First-principles data

DFT (LDA) gives AgZnPSO₃ [P1, No. 1] (remark: doubtful: it includes the strain energy of another functional's geometry) a mixing energy relative to AgZnPO₄ and AgZnPS₄ in the I4̄ structure of -15.70 meV per atom.